NaCuAl2Te4 (space group I-4)
functional: DFT (r2SCAN)
magnetic moment: 0.00 μB per atom

Be2SnP2Se (space group I-4m2)
functional: DFT (r2SCAN)
volumetric mass density: 4.01 g/cm³
energy relative to competing phases: 25 meV per atom
E_coh per atom: 3.85 eV atom⁻¹

Ni5Si3 (space group Pbam)
functional: DFT (r2SCAN)
magnetic moment: 0.00 μB per atom

Pd2CuZn2Al (space group Pmc2_1)
functional: DFT (r2SCAN)
magnetic moment: 0.00 μB per atom

Ca4GeTe5 (space group R-3m)
functional: r²SCAN+rVV10
volume per atom: 30.9 A^3/atom

Ca2SnGeO6 (space group R3)
functional: DFT (r2SCAN)
magnetic moment: 0.00 μB per atom

Ag9Si2O8(NO3) (space group P1)
functional: r²SCAN+rVV10
magnetic moment: 0.00 μB per atom

ZnAlNOF6 (space group C2/m)
functional: r²SCAN+rVV10
formation energy: -2.50 eV atom⁻¹

Cu2O3 (space group R-3c)
functional: r²SCAN+U
r2SCAN+U BTE phonon MFP at 50% thermal conductivity accumulation at 300 K: 95.6 nm
Γ_4ph/Γ_total of heat-carrying phonons at 300 K (r2SCAN+U, BTE): 2.6 %

YThSb2 (space group I4_1/amd)
functional: r²SCAN+rVV10
volume per atom: 31.0 A^3/atom

half-Heusler MgPtSb
functional: DFT (r2SCAN)
bulk modulus K: 105 GPa

AcTe3 (010) (space group Cmcm)
functional: r²SCAN+rVV10
work function φ: 5.36 eV

Ag2ZnTiTe4 (space group I-42m)
functional: DFT (r2SCAN)
formation energy: -0.39 eV atom⁻¹

Nb12RhGe3 (space group Fm-3)
functional: DFT (r2SCAN)
formation energy: -0.33 eV atom⁻¹

LiYMgWN4 (space group I-4)
functional: r²SCAN, for one domain at 0 K
absolute c-axis piezoelectric strain coefficient d_33: 0.0 pC/N

CuV2O6 (space group P-1)
functional: r²SCAN+U
theoretical band gap: 1.96 eV

Cu2ZnSiTe2S2 (space group C2)
functional: DFT (r2SCAN)
formation energy: -0.41 eV atom⁻¹

MgBeS2 (space group I-42d)
functional: DFT (r2SCAN)
magnetic moment: 0.00 μB per atom

Sr2Hf3O8 (31-1) (space group C2/m)
functional: DFT (r2SCAN)
surface energy γ: 0.90 J/m^2

HgZn2Al2 (space group Immm)
functional: r²SCAN+rVV10
magnetic moment: 0.00 μB per atom

tetragonal Sr2NiWO6
functional: r²SCAN+U
formation energy: -2.63 eV atom⁻¹

In2Se (space group P-3m1)
functional: optB86b-vdW
formation energy: -0.32 eV atom⁻¹

K2Cd17 (space group R-3m)
functional: DFT (PBEsol)
shear modulus: 16 GPa
modulus of elasticity: 42 GPa

Mn2HF3 (space group P2/m)
functional: r²SCAN+U
volume per atom: 12.4 A^3/atom

Ba2InVO6 (space group P4mm)
functional: hybrid DFT (HSE06)
theoretical minimum direct energy gap: 3.36 eV
theoretical band gap with SOC: 3.32 eV

HfSiTe (space group I4/mmm), spin-orbit: if heavy
functional: the Boltzmann equation for a metal (r²SCAN, scaled by Ziman's formula, with PBEsol's spin-orbit correction)
phonon-limited resistivity at 77 K from the Ziman formula (r2SCAN, including any spin-orbit correction): 3.50 μΩ cm

Li2Th2Si3 (space group Cmcm)
functional: time-dependent LDA
main EELS peak energy (TDDFT): 15.3 eV

Rb2TlP7 (space group Cc)
functional: r²SCAN+rVV10
shear modulus: 7 GPa
modulus of elasticity: 17 GPa

FeZn7 (331) (space group Fm-3m)
functional: DFT (r2SCAN)
surface energy γ: 1.06 J/m^2

Cr4Ti5GeO18 (space group P-1)
functional: r²SCAN+U, with HSE06's ε∞
static dielectric constant: 25.1

Mg3NiSi2O8 (space group R-3m)
functional: r²SCAN+U
bulk modulus K: 200 GPa

Ba3Be4Si4B4O21 (space group Pmn2_1)
functional: DFT (r2SCAN)
theoretical minimum direct energy gap: 6.77 eV